Calculated properties

[HSE06] orthorhombic LiAgSnBr4 (lithium silver tin bromide) (Imma, no. 74): calculated energy band gap = 3.38 eV